Relaxed structures from a DFT study of Si at the Σ9 (114)[1-10] symmetric tilt grain boundary in fcc Cu

They can include metastable forms and reference structures, such as a clean host or a free molecule. Learned potentials proposed many of the starting structures, and made any amorphous part.

A slab (Cu215Si), relaxed in r2SCAN with the first 32 atoms held:
216
Lattice="10.1135 0 0 5.0567 10.727 0 0 0 35.8" pbc="T T F"
Cu 0.633 1.252 16.306
Cu 3.161 1.252 16.306
Cu 5.69 1.252 16.306
Cu 8.218 1.252 16.306
Cu 4.426 5.955 16.878
Cu 6.954 5.955 16.878
Cu 9.482 5.955 16.878
Cu 12.01 5.955 16.878
Cu 6.954 10.02 17.302
Cu 9.482 10.02 17.302
Cu 12.01 10.02 17.302
Cu 14.539 10.02 17.302
Cu 1.897 2.639 17.849
Cu 4.426 2.639 17.849
Cu 6.954 2.639 17.849
Cu 9.482 2.639 17.849
Cu 5.69 8.003 17.95
Cu 8.218 8.003 17.95
Cu 10.746 8.003 17.95
Cu 13.274 8.003 17.95
Cu 3.161 4.656 18.496
Cu 5.69 4.656 18.496
Cu 8.218 4.656 18.496
Cu 10.746 4.656 18.496
Cu 0.633 0.592 18.92
Cu 3.161 0.592 18.92
Cu 5.69 0.592 18.92
Cu 8.218 0.592 18.92
Cu 4.426 6.616 19.492
Cu 6.954 6.616 19.492
Cu 9.482 6.616 19.492
Cu 12.01 6.616 19.492
Cu 5.683 8.287 6.495
Cu 8.267 8.291 6.485
Si 10.74 8.3 6.528
Cu 13.212 8.291 6.485
Cu 4.418 6.119 6.939
Cu 6.951 6.118 6.939
Cu 9.493 6.131 6.959
Cu 11.988 6.132 6.96
Cu 6.949 10.295 7.465
Cu 9.492 10.288 7.457
Cu 11.986 10.289 7.457
Cu 14.529 10.296 7.465
Cu 3.148 4.077 7.894
Cu 5.681 4.072 7.898
Cu 8.214 4.076 7.894
Cu 10.738 4.063 7.901
Cu 4.402 8.016 8.524
Cu 6.963 8.015 8.524
Cu 3.159 1.514 8.569
Cu 5.682 1.525 8.572
Cu 8.205 1.513 8.571
Cu 10.739 1.512 8.579
Cu 9.488 8.014 8.591
Cu 11.991 8.015 8.591
Cu 4.412 5.674 9.327
Cu 6.948 5.673 9.327
Cu 9.474 5.657 9.347
Cu 12 5.658 9.348
Cu 5.684 9.895 9.582
Cu 8.208 9.909 9.581
Cu 10.74 9.915 9.597
Cu 13.273 9.909 9.581
Cu 1.892 3.26 9.941
Cu 4.417 3.273 9.938
Cu 6.947 3.272 9.938
Cu 9.472 3.26 9.941
Cu 5.683 7.445 10.571
Cu 8.201 7.435 10.598
Cu 10.74 7.422 10.621
Cu 13.278 7.436 10.598
Cu 1.891 0.965 10.774
Cu 4.42 0.971 10.768
Cu 6.952 0.97 10.769
Cu 9.482 0.966 10.774
Cu 3.159 5.006 11.4
Cu 5.684 5.012 11.388
Cu 8.209 5.005 11.4
Cu 10.74 4.997 11.406
Cu 4.423 9.297 11.655
Cu 6.951 9.297 11.655
Cu 9.478 9.293 11.655
Cu 12.009 9.294 11.655
Cu 3.161 2.7 12.14
Cu 5.689 2.703 12.137
Cu 8.217 2.699 12.139
Cu 10.746 2.699 12.145
Cu 4.43 6.779 12.636
Cu 6.945 6.779 12.637
Cu 9.475 6.773 12.643
Cu 12.013 6.773 12.642
Cu 0.633 0.367 12.876
Cu 3.162 0.369 12.872
Cu 5.69 0.369 12.87
Cu 8.218 0.369 12.873
Cu 4.428 4.416 13.564
Cu 6.951 4.416 13.564
Cu 9.479 4.412 13.57
Cu 12.013 4.412 13.57
Cu 5.69 8.627 13.682
Cu 8.219 8.624 13.685
Cu 10.747 8.622 13.687
Cu 13.275 8.623 13.686
Cu 1.899 2.117 14.313
Cu 4.427 2.12 14.313
Cu 6.956 2.121 14.314
Cu 9.484 2.118 14.314
Cu 3.164 6.209 14.733
Cu 5.69 6.209 14.737
Cu 8.216 6.209 14.733
Cu 10.747 6.207 14.732
Cu 6.958 10.402 14.881
Cu 9.485 10.403 14.879
Cu 12.012 10.403 14.879
Cu 14.54 10.402 14.882
Cu 4.427 8.119 15.764
Cu 6.953 8.12 15.763
Cu 9.481 8.118 15.766
Cu 12.011 8.118 15.767
Cu 3.161 3.863 15.873
Cu 5.688 3.863 15.873
Cu 8.217 3.863 15.87
Cu 10.746 3.861 15.87
Cu 4.425 9.227 19.929
Cu 6.952 9.227 19.928
Cu 9.481 9.227 19.927
Cu 12.01 9.228 19.927
Cu 3.162 2.755 20.033
Cu 5.69 2.755 20.033
Cu 8.219 2.755 20.033
Cu 10.747 2.755 20.033
Cu 3.163 5.039 20.916
Cu 5.692 5.039 20.915
Cu 8.221 5.039 20.916
Cu 10.749 5.039 20.916
Cu 1.897 0.848 21.068
Cu 4.426 0.848 21.067
Cu 6.955 0.848 21.067
Cu 9.483 0.848 21.068
Cu 5.691 7.484 21.483
Cu 8.22 7.484 21.484
Cu 10.748 7.484 21.483
Cu 13.276 7.484 21.484
Cu 1.898 3.26 22.11
Cu 4.426 3.26 22.11
Cu 6.954 3.26 22.11
Cu 9.483 3.259 22.11
Cu 5.69 9.78 22.233
Cu 8.218 9.78 22.231
Cu 10.746 9.78 22.23
Cu 13.275 9.781 22.232
Cu 4.426 5.732 22.922
Cu 6.954 5.732 22.922
Cu 9.482 5.732 22.923
Cu 12.011 5.732 22.923
Cu 3.159 1.417 23.167
Cu 5.687 1.417 23.167
Cu 8.215 1.417 23.168
Cu 10.744 1.416 23.168
Cu 4.424 8.064 23.653
Cu 6.953 8.064 23.654
Cu 9.481 8.064 23.655
Cu 12.009 8.064 23.655
Cu 3.158 3.931 24.138
Cu 5.686 3.931 24.137
Cu 8.214 3.931 24.137
Cu 10.743 3.931 24.138
Cu 6.948 10.369 24.4
Cu 9.476 10.369 24.399
Cu 12.004 10.369 24.399
Cu 14.532 10.369 24.4
Cu 3.158 6.327 25.023
Cu 5.685 6.328 25.024
Cu 8.213 6.328 25.023
Cu 10.742 6.328 25.024
Cu 1.889 2.074 25.214
Cu 4.418 2.074 25.214
Cu 6.946 2.074 25.214
Cu 9.475 2.074 25.214
Cu 5.681 8.628 25.851
Cu 8.21 8.628 25.852
Cu 10.738 8.628 25.853
Cu 13.266 8.628 25.851
Cu 4.419 4.534 26.209
Cu 6.947 4.534 26.209
Cu 9.475 4.534 26.209
Cu 12.004 4.534 26.209
Cu 0.623 0.301 26.461
Cu 3.152 0.301 26.462
Cu 5.68 0.3 26.462
Cu 8.208 0.301 26.461
Cu 4.417 6.879 27.219
Cu 6.945 6.879 27.219
Cu 9.473 6.879 27.218
Cu 12.002 6.879 27.218
Cu 3.153 2.646 27.258
Cu 5.681 2.646 27.258
Cu 8.21 2.646 27.258
Cu 10.738 2.646 27.258
Cu 6.945 9.424 27.894
Cu 9.473 9.424 27.895
Cu 12.002 9.424 27.895
Cu 14.53 9.425 27.893
Cu 3.153 4.931 28.323
Cu 5.681 4.931 28.323
Cu 8.21 4.931 28.323
Cu 10.738 4.931 28.323
Cu 0.625 0.741 28.849
Cu 3.154 0.741 28.849
Cu 5.682 0.742 28.849
Cu 8.21 0.741 28.849
Cu 1.889 2.915 29.298
Cu 4.418 2.915 29.298
Cu 6.946 2.914 29.299
Cu 9.474 2.915 29.298

A slab (Cu215Si), relaxed in r2SCAN with the first 32 atoms held:
216
Lattice="10.1135 0 0 5.0567 10.727 0 0 0 35.8" pbc="T T F"
Cu 0.633 1.252 16.306
Cu 3.161 1.252 16.306
Cu 5.69 1.252 16.306
Cu 8.218 1.252 16.306
Cu 4.426 5.955 16.878
Cu 6.954 5.955 16.878
Cu 9.482 5.955 16.878
Cu 12.01 5.955 16.878
Cu 6.954 10.02 17.302
Cu 9.482 10.02 17.302
Cu 12.01 10.02 17.302
Cu 14.539 10.02 17.302
Cu 1.897 2.639 17.849
Cu 4.426 2.639 17.849
Cu 6.954 2.639 17.849
Cu 9.482 2.639 17.849
Cu 5.69 8.003 17.95
Cu 8.218 8.003 17.95
Cu 10.746 8.003 17.95
Cu 13.274 8.003 17.95
Cu 3.161 4.656 18.496
Cu 5.69 4.656 18.496
Cu 8.218 4.656 18.496
Cu 10.746 4.656 18.496
Cu 0.633 0.592 18.92
Cu 3.161 0.592 18.92
Cu 5.69 0.592 18.92
Cu 8.218 0.592 18.92
Cu 4.426 6.616 19.492
Cu 6.954 6.616 19.492
Cu 9.482 6.616 19.492
Cu 12.01 6.616 19.492
Cu 5.682 8.276 6.5
Cu 8.21 8.276 6.5
Cu 10.738 8.276 6.5
Cu 13.267 8.276 6.5
Cu 6.947 6.103 6.95
Cu 9.475 6.103 6.949
Cu 12.003 6.104 6.95
Cu 4.418 6.104 6.95
Cu 6.946 10.293 7.475
Cu 9.474 10.293 7.475
Cu 12.003 10.293 7.475
Cu 14.531 10.293 7.475
Cu 3.153 4.059 7.904
Cu 5.681 4.059 7.904
Cu 8.209 4.059 7.903
Cu 10.738 4.059 7.904
Cu 4.417 8.008 8.54
Cu 6.945 8.008 8.54
Cu 9.474 8.008 8.54
Cu 12.002 8.008 8.54
Cu 3.153 1.514 8.58
Cu 5.681 1.514 8.58
Cu 8.209 1.513 8.58
Cu 10.738 1.514 8.58
Cu 4.416 5.663 9.338
Cu 6.944 5.662 9.337
Cu 9.473 5.662 9.337
Cu 12.001 5.662 9.337
Cu 5.683 9.896 9.59
Cu 8.211 9.896 9.589
Cu 10.74 9.896 9.589
Cu 13.268 9.896 9.589
Cu 1.889 3.263 9.946
Cu 4.418 3.263 9.946
Cu 6.946 3.263 9.946
Cu 9.474 3.263 9.946
Cu 5.682 7.436 10.585
Cu 8.211 7.436 10.585
Cu 10.739 7.436 10.585
Cu 13.267 7.436 10.585
Cu 1.894 0.963 10.775
Cu 4.422 0.963 10.775
Cu 6.95 0.963 10.775
Cu 9.478 0.963 10.775
Cu 3.154 5.004 11.399
Cu 5.683 5.004 11.4
Cu 8.212 5.004 11.399
Cu 10.74 5.004 11.399
Cu 4.422 9.293 11.661
Cu 6.951 9.293 11.661
Cu 9.479 9.293 11.661
Cu 12.007 9.293 11.661
Cu 3.16 2.7 12.144
Cu 5.689 2.699 12.144
Cu 8.217 2.699 12.144
Cu 10.745 2.699 12.143
Cu 4.423 6.779 12.63
Cu 6.952 6.779 12.631
Cu 9.48 6.779 12.632
Cu 12.008 6.779 12.631
Cu 0.633 0.367 12.875
Cu 3.162 0.368 12.876
Cu 5.69 0.368 12.876
Cu 8.218 0.368 12.876
Cu 4.425 4.416 13.568
Cu 6.954 4.416 13.568
Cu 9.482 4.416 13.568
Cu 12.01 4.416 13.569
Cu 5.69 8.622 13.688
Cu 8.219 8.622 13.689
Cu 10.747 8.622 13.688
Cu 13.275 8.622 13.689
Cu 1.899 2.119 14.314
Cu 4.427 2.119 14.315
Cu 6.956 2.119 14.315
Cu 9.485 2.119 14.314
Cu 3.162 6.211 14.731
Cu 5.69 6.211 14.73
Cu 8.219 6.211 14.731
Cu 10.747 6.211 14.731
Cu 6.956 10.402 14.882
Cu 9.485 10.402 14.883
Cu 12.013 10.402 14.883
Cu 14.542 10.402 14.882
Cu 4.426 8.118 15.766
Cu 6.954 8.118 15.767
Cu 9.482 8.118 15.767
Cu 12.011 8.118 15.766
Cu 3.16 3.863 15.872
Cu 5.689 3.864 15.872
Cu 8.217 3.862 15.873
Cu 10.745 3.863 15.873
Cu 4.424 9.226 19.927
Cu 6.954 9.226 19.927
Cu 9.482 9.226 19.926
Cu 12.009 9.227 19.927
Cu 3.164 2.755 20.032
Cu 5.69 2.756 20.035
Cu 8.215 2.755 20.032
Cu 10.745 2.756 20.031
Cu 3.161 5.04 20.919
Cu 5.691 5.04 20.919
Cu 8.221 5.04 20.918
Cu 10.748 5.04 20.92
Cu 1.898 0.846 21.064
Cu 4.428 0.846 21.064
Cu 6.951 0.846 21.064
Cu 9.482 0.846 21.063
Cu 5.691 7.483 21.485
Cu 8.22 7.484 21.485
Cu 10.748 7.485 21.484
Cu 13.276 7.484 21.485
Cu 1.9 3.255 22.104
Cu 4.426 3.263 22.113
Cu 6.953 3.264 22.114
Cu 9.48 3.256 22.105
Cu 5.689 9.777 22.228
Cu 8.218 9.779 22.229
Cu 10.746 9.781 22.233
Cu 13.273 9.78 22.229
Cu 4.425 5.735 22.926
Cu 6.955 5.735 22.926
Cu 9.481 5.734 22.928
Cu 12.011 5.734 22.929
Cu 3.163 1.413 23.158
Cu 5.687 1.42 23.166
Cu 8.211 1.414 23.158
Cu 10.744 1.411 23.16
Cu 4.423 8.064 23.656
Cu 6.953 8.064 23.656
Cu 9.479 8.07 23.655
Cu 12.009 8.069 23.656
Cu 3.158 3.937 24.141
Cu 5.687 3.939 24.146
Cu 8.216 3.935 24.14
Cu 10.743 3.926 24.118
Cu 6.95 10.365 24.395
Cu 9.476 10.374 24.402
Cu 12.003 10.373 24.402
Cu 14.529 10.364 24.396
Cu 3.154 6.335 25.034
Cu 5.686 6.334 25.024
Cu 8.217 6.334 25.033
Cu 10.742 6.341 25.02
Cu 1.895 2.066 25.195
Cu 4.419 2.081 25.208
Cu 6.946 2.08 25.208
Cu 9.469 2.065 25.194
Cu 5.681 8.635 25.852
Cu 8.216 8.628 25.864
Cu 10.737 8.636 25.86
Cu 13.259 8.629 25.863
Cu 4.412 4.55 26.22
Cu 6.954 4.549 26.219
Cu 9.487 4.534 26.198
Cu 11.992 4.534 26.198
Cu 0.622 0.304 26.455
Cu 3.147 0.307 26.46
Cu 5.679 0.316 26.462
Cu 8.211 0.306 26.459
Cu 8.203 2.65 27.246
Cu 3.158 2.652 27.246
Cu 10.738 2.651 27.222
Cu 4.417 6.89 27.219
Cu 6.944 6.89 27.219
Cu 5.68 2.664 27.254
Cu 9.484 6.886 27.259
Cu 11.99 6.886 27.258
Cu 6.943 9.439 27.896
Cu 9.471 9.446 27.899
Cu 12.001 9.446 27.898
Cu 14.529 9.44 27.894
Cu 5.681 4.946 28.327
Cu 3.118 4.962 28.338
Cu 8.244 4.961 28.336
Si 10.737 4.975 28.321
Cu 0.626 0.772 28.838
Cu 3.143 0.778 28.849
Cu 5.682 0.763 28.847
Cu 8.222 0.777 28.848
Cu 4.412 2.942 29.293
Cu 6.95 2.94 29.292
Cu 1.874 2.984 29.28
Cu 9.489 2.983 29.28

A slab (Cu215Si), relaxed in r2SCAN with the first 32 atoms held:
216
Lattice="10.1135 0 0 5.0567 10.727 0 0 0 35.8" pbc="T T F"
Cu 0.633 1.252 16.306
Cu 3.161 1.252 16.306
Cu 5.69 1.252 16.306
Cu 8.218 1.252 16.306
Cu 4.426 5.955 16.878
Cu 6.954 5.955 16.878
Cu 9.482 5.955 16.878
Cu 12.01 5.955 16.878
Cu 6.954 10.02 17.302
Cu 9.482 10.02 17.302
Cu 12.01 10.02 17.302
Cu 14.539 10.02 17.302
Cu 1.897 2.639 17.849
Cu 4.426 2.639 17.849
Cu 6.954 2.639 17.849
Cu 9.482 2.639 17.849
Cu 5.69 8.003 17.95
Cu 8.218 8.003 17.95
Cu 10.746 8.003 17.95
Cu 13.274 8.003 17.95
Cu 3.161 4.656 18.496
Cu 5.69 4.656 18.496
Cu 8.218 4.656 18.496
Cu 10.746 4.656 18.496
Cu 0.633 0.592 18.92
Cu 3.161 0.592 18.92
Cu 5.69 0.592 18.92
Cu 8.218 0.592 18.92
Cu 4.426 6.616 19.492
Cu 6.954 6.616 19.492
Cu 9.482 6.616 19.492
Cu 12.01 6.616 19.492
Cu 5.682 8.279 6.5
Cu 8.211 8.279 6.5
Cu 10.739 8.279 6.5
Cu 13.267 8.279 6.5
Cu 4.418 6.106 6.949
Cu 6.947 6.106 6.95
Cu 9.475 6.106 6.949
Cu 12.004 6.106 6.949
Cu 6.946 10.295 7.475
Cu 9.475 10.295 7.475
Cu 12.003 10.295 7.475
Cu 14.531 10.296 7.475
Cu 3.153 4.062 7.904
Cu 5.681 4.061 7.904
Cu 8.21 4.062 7.903
Cu 10.738 4.062 7.904
Cu 4.418 8.011 8.54
Cu 6.946 8.01 8.541
Cu 9.474 8.01 8.54
Cu 12.003 8.011 8.54
Cu 3.153 1.516 8.58
Cu 5.681 1.516 8.58
Cu 8.209 1.516 8.58
Cu 10.738 1.516 8.58
Cu 4.417 5.665 9.337
Cu 6.945 5.665 9.337
Cu 9.473 5.665 9.337
Cu 12.001 5.665 9.337
Cu 5.683 9.899 9.589
Cu 8.212 9.899 9.589
Cu 10.74 9.898 9.589
Cu 13.269 9.899 9.589
Cu 1.889 3.265 9.945
Cu 4.418 3.265 9.946
Cu 6.946 3.265 9.945
Cu 9.474 3.265 9.946
Cu 5.683 7.438 10.585
Cu 8.211 7.438 10.585
Cu 10.739 7.438 10.585
Cu 13.268 7.438 10.585
Cu 1.893 0.965 10.775
Cu 4.422 0.965 10.775
Cu 6.95 0.965 10.775
Cu 9.478 0.965 10.775
Cu 3.155 5.006 11.398
Cu 5.683 5.006 11.399
Cu 8.212 5.006 11.399
Cu 10.74 5.006 11.398
Cu 4.423 9.295 11.661
Cu 6.951 9.295 11.661
Cu 9.479 9.295 11.661
Cu 12.008 9.295 11.661
Cu 3.16 2.701 12.144
Cu 5.689 2.701 12.143
Cu 8.217 2.701 12.144
Cu 10.745 2.701 12.144
Cu 4.423 6.78 12.631
Cu 6.952 6.78 12.631
Cu 9.48 6.78 12.631
Cu 12.009 6.78 12.631
Cu 0.634 0.369 12.876
Cu 3.162 0.369 12.876
Cu 5.691 0.369 12.876
Cu 8.219 0.369 12.876
Cu 4.425 4.417 13.568
Cu 6.954 4.417 13.568
Cu 9.483 4.417 13.567
Cu 12.011 4.417 13.567
Cu 5.691 8.623 13.688
Cu 8.219 8.623 13.689
Cu 10.748 8.623 13.688
Cu 13.276 8.623 13.687
Cu 1.899 2.12 14.315
Cu 4.427 2.12 14.314
Cu 6.956 2.12 14.314
Cu 9.484 2.12 14.315
Cu 3.162 6.211 14.731
Cu 5.69 6.211 14.731
Cu 8.219 6.211 14.731
Cu 10.747 6.211 14.731
Cu 6.957 10.402 14.881
Cu 9.485 10.402 14.882
Cu 12.014 10.402 14.882
Cu 14.542 10.402 14.882
Cu 4.425 8.119 15.766
Cu 6.954 8.118 15.767
Cu 9.482 8.119 15.766
Cu 12.011 8.118 15.766
Cu 3.159 3.864 15.87
Cu 5.688 3.863 15.871
Cu 8.217 3.864 15.871
Cu 10.745 3.864 15.871
Cu 4.425 9.226 19.927
Cu 6.953 9.225 19.923
Cu 9.481 9.227 19.928
Cu 12.01 9.228 19.927
Cu 3.16 2.756 20.034
Cu 5.69 2.757 20.035
Cu 8.218 2.757 20.034
Cu 10.746 2.756 20.033
Cu 3.165 5.038 20.917
Cu 5.692 5.04 20.919
Cu 8.221 5.04 20.917
Cu 10.747 5.038 20.915
Cu 1.896 0.849 21.065
Cu 4.424 0.849 21.067
Cu 6.953 0.849 21.068
Cu 9.482 0.848 21.067
Cu 5.69 7.482 21.487
Cu 8.219 7.482 21.487
Cu 10.747 7.481 21.479
Cu 13.276 7.482 21.479
Cu 1.897 3.261 22.113
Cu 4.424 3.259 22.114
Cu 6.954 3.26 22.114
Cu 9.484 3.26 22.116
Cu 5.692 9.779 22.226
Cu 8.213 9.779 22.224
Cu 10.742 9.776 22.225
Cu 13.276 9.777 22.227
Cu 4.421 5.732 22.926
Cu 6.954 5.735 22.925
Cu 9.488 5.733 22.927
Cu 12.011 5.727 22.922
Cu 3.155 1.417 23.165
Cu 5.684 1.414 23.169
Cu 8.218 1.415 23.17
Cu 10.747 1.418 23.167
Cu 12.008 8.054 23.643
Cu 4.421 8.063 23.657
Cu 6.953 8.066 23.66
Cu 9.483 8.063 23.655
Cu 3.152 3.934 24.147
Cu 5.682 3.938 24.138
Cu 8.22 3.937 24.138
Cu 10.749 3.933 24.148
Cu 6.948 10.37 24.405
Cu 9.463 10.367 24.387
Cu 12.004 10.365 24.374
Cu 14.546 10.367 24.389
Cu 3.152 6.33 25.038
Cu 5.684 6.328 25.025
Cu 8.216 6.326 25.024
Cu 10.748 6.328 25.037
Cu 1.889 2.066 25.223
Cu 4.412 2.075 25.211
Cu 6.946 2.094 25.201
Cu 9.48 2.075 25.211
Cu 10.744 8.632 25.835
Cu 13.261 8.635 25.836
Cu 5.677 8.621 25.86
Cu 8.213 8.62 25.858
Cu 4.417 4.526 26.215
Cu 6.947 4.536 26.211
Cu 9.477 4.525 26.214
Cu 12.004 4.556 26.235
Cu 5.688 0.305 26.424
Cu 8.198 0.307 26.424
Cu 0.611 0.284 26.471
Cu 3.162 0.283 26.471
Cu 4.428 6.854 27.218
Cu 6.945 6.873 27.228
Cu 9.461 6.851 27.216
Cu 3.151 2.632 27.263
Cu 5.682 2.635 27.258
Cu 8.207 2.636 27.258
Cu 10.737 2.632 27.263
Cu 12.001 6.954 27.302
Cu 6.944 9.408 27.896
Cu 9.522 9.392 27.905
Si 12.001 9.445 27.89
Cu 14.479 9.395 27.906
Cu 3.154 4.92 28.336
Cu 5.681 4.911 28.331
Cu 8.208 4.911 28.33
Cu 10.736 4.919 28.335
Cu 5.69 0.702 28.837
Cu 8.202 0.704 28.838
Cu 0.626 0.72 28.852
Cu 3.151 0.719 28.851
Cu 1.888 2.896 29.303
Cu 4.421 2.879 29.299
Cu 6.945 2.883 29.299
Cu 9.469 2.88 29.299

A slab (Cu215Si), relaxed in r2SCAN with the first 32 atoms held:
216
Lattice="10.1135 0 0 5.0567 10.727 0 0 0 35.8" pbc="T T F"
Cu 0.633 1.252 16.306
Cu 3.161 1.252 16.306
Cu 5.69 1.252 16.306
Cu 8.218 1.252 16.306
Cu 4.426 5.955 16.878
Cu 6.954 5.955 16.878
Cu 9.482 5.955 16.878
Cu 12.01 5.955 16.878
Cu 6.954 10.02 17.302
Cu 9.482 10.02 17.302
Cu 12.01 10.02 17.302
Cu 14.539 10.02 17.302
Cu 1.897 2.639 17.849
Cu 4.426 2.639 17.849
Cu 6.954 2.639 17.849
Cu 9.482 2.639 17.849
Cu 5.69 8.003 17.95
Cu 8.218 8.003 17.95
Cu 10.746 8.003 17.95
Cu 13.274 8.003 17.95
Cu 3.161 4.656 18.496
Cu 5.69 4.656 18.496
Cu 8.218 4.656 18.496
Cu 10.746 4.656 18.496
Cu 0.633 0.592 18.92
Cu 3.161 0.592 18.92
Cu 5.69 0.592 18.92
Cu 8.218 0.592 18.92
Cu 4.426 6.616 19.492
Cu 6.954 6.616 19.492
Cu 9.482 6.616 19.492
Cu 12.01 6.616 19.492
Cu 5.682 8.277 6.5
Cu 8.21 8.278 6.5
Cu 10.739 8.277 6.5
Cu 13.267 8.278 6.5
Cu 4.418 6.104 6.949
Cu 6.947 6.104 6.948
Cu 9.475 6.104 6.949
Cu 12.004 6.104 6.949
Cu 6.946 10.294 7.475
Cu 9.474 10.294 7.475
Cu 12.003 10.293 7.475
Cu 14.531 10.294 7.475
Cu 3.153 4.06 7.904
Cu 5.681 4.061 7.904
Cu 8.21 4.06 7.904
Cu 10.738 4.06 7.903
Cu 4.417 8.009 8.54
Cu 6.946 8.009 8.54
Cu 9.474 8.009 8.54
Cu 12.003 8.009 8.54
Cu 3.152 1.515 8.579
Cu 5.681 1.515 8.579
Cu 8.21 1.515 8.579
Cu 10.738 1.514 8.579
Cu 4.416 5.664 9.336
Cu 6.945 5.664 9.336
Cu 9.473 5.663 9.336
Cu 12.001 5.663 9.337
Cu 5.683 9.897 9.589
Cu 8.211 9.897 9.589
Cu 10.74 9.897 9.589
Cu 13.269 9.897 9.589
Cu 1.889 3.264 9.945
Cu 4.418 3.264 9.946
Cu 6.946 3.264 9.946
Cu 9.474 3.264 9.945
Cu 5.682 7.437 10.584
Cu 8.211 7.437 10.585
Cu 10.739 7.437 10.585
Cu 13.267 7.437 10.585
Cu 1.894 0.964 10.775
Cu 4.422 0.964 10.773
Cu 6.95 0.964 10.774
Cu 9.479 0.964 10.775
Cu 3.155 5.005 11.399
Cu 5.684 5.005 11.398
Cu 8.212 5.005 11.398
Cu 10.74 5.005 11.399
Cu 4.423 9.293 11.661
Cu 6.951 9.293 11.661
Cu 9.479 9.293 11.661
Cu 12.008 9.293 11.661
Cu 3.16 2.7 12.144
Cu 5.689 2.7 12.145
Cu 8.217 2.7 12.143
Cu 10.745 2.7 12.143
Cu 4.423 6.779 12.631
Cu 6.952 6.779 12.63
Cu 9.48 6.779 12.632
Cu 12.008 6.779 12.632
Cu 0.634 0.368 12.876
Cu 3.162 0.368 12.876
Cu 5.69 0.368 12.875
Cu 8.218 0.368 12.876
Cu 4.426 4.417 13.566
Cu 6.954 4.416 13.566
Cu 9.482 4.416 13.567
Cu 12.011 4.416 13.567
Cu 5.691 8.622 13.688
Cu 8.219 8.623 13.688
Cu 10.747 8.622 13.688
Cu 13.276 8.622 13.688
Cu 1.899 2.12 14.314
Cu 4.427 2.12 14.315
Cu 6.956 2.12 14.314
Cu 9.484 2.119 14.314
Cu 3.163 6.21 14.731
Cu 5.691 6.211 14.73
Cu 8.219 6.21 14.731
Cu 10.747 6.21 14.732
Cu 6.957 10.402 14.882
Cu 9.486 10.402 14.882
Cu 12.013 10.402 14.882
Cu 14.542 10.402 14.882
Cu 4.426 8.118 15.766
Cu 6.954 8.118 15.766
Cu 9.482 8.118 15.766
Cu 12.01 8.118 15.766
Cu 3.16 3.864 15.871
Cu 5.688 3.863 15.869
Cu 8.216 3.863 15.871
Cu 10.745 3.863 15.871
Cu 4.425 9.226 19.927
Cu 6.955 9.226 19.926
Cu 9.482 9.225 19.924
Cu 12.009 9.225 19.925
Cu 3.161 2.757 20.032
Cu 5.689 2.756 20.035
Cu 8.218 2.757 20.033
Cu 10.746 2.757 20.032
Cu 3.162 5.04 20.916
Cu 5.692 5.039 20.918
Cu 8.222 5.04 20.918
Cu 10.749 5.04 20.917
Cu 1.896 0.849 21.068
Cu 4.425 0.847 21.063
Cu 6.953 0.847 21.063
Cu 9.483 0.85 21.068
Cu 5.691 7.483 21.485
Cu 8.22 7.481 21.487
Cu 10.748 7.481 21.488
Cu 13.276 7.482 21.485
Cu 1.896 3.26 22.114
Cu 4.423 3.261 22.113
Cu 6.955 3.261 22.113
Cu 9.483 3.26 22.114
Cu 5.688 9.779 22.225
Cu 8.219 9.779 22.225
Cu 10.745 9.778 22.228
Cu 13.272 9.779 22.224
Cu 4.424 5.735 22.924
Cu 6.955 5.735 22.924
Cu 9.483 5.731 22.928
Cu 12.009 5.731 22.928
Cu 3.161 1.412 23.162
Cu 5.687 1.415 23.156
Cu 8.212 1.412 23.16
Cu 10.743 1.412 23.171
Cu 4.425 8.067 23.656
Cu 6.951 8.066 23.656
Cu 9.477 8.065 23.658
Cu 12.012 8.065 23.659
Cu 3.161 3.938 24.142
Cu 5.686 3.94 24.137
Cu 8.212 3.938 24.141
Cu 10.743 3.93 24.149
Cu 6.949 10.366 24.395
Cu 9.478 10.369 24.397
Cu 12.002 10.369 24.397
Cu 14.53 10.366 24.395
Cu 3.159 6.335 25.027
Cu 5.685 6.334 25.025
Cu 8.211 6.337 25.029
Cu 10.742 6.331 25.028
Cu 1.902 2.079 25.198
Cu 4.424 2.078 25.202
Cu 6.94 2.078 25.203
Cu 9.462 2.078 25.198
Cu 5.681 8.632 25.859
Cu 8.202 8.635 25.867
Cu 10.737 8.625 25.853
Cu 13.273 8.634 25.866
Cu 4.421 4.545 26.213
Cu 6.945 4.545 26.214
Cu 9.472 4.541 26.212
Cu 12.007 4.542 26.211
Cu 0.623 0.318 26.448
Cu 3.163 0.307 26.456
Cu 5.679 0.3 26.462
Cu 8.195 0.305 26.456
Cu 3.167 2.649 27.247
Cu 8.196 2.648 27.246
Cu 10.738 2.634 27.229
Cu 4.416 6.888 27.229
Cu 6.946 6.889 27.232
Cu 9.472 6.877 27.226
Cu 12.003 6.877 27.224
Cu 5.681 2.647 27.257
Cu 6.935 9.447 27.919
Cu 9.472 9.423 27.898
Cu 12.001 9.422 27.897
Cu 14.537 9.446 27.919
Cu 3.146 4.915 28.334
Cu 5.681 4.933 28.329
Cu 8.217 4.914 28.335
Cu 10.738 4.916 28.325
Si 0.626 0.73 28.837
Cu 5.682 0.739 28.845
Cu 3.112 0.724 28.877
Cu 8.252 0.723 28.876
Cu 1.881 2.867 29.288
Cu 4.416 2.905 29.299
Cu 6.947 2.904 29.299
Cu 9.482 2.866 29.288
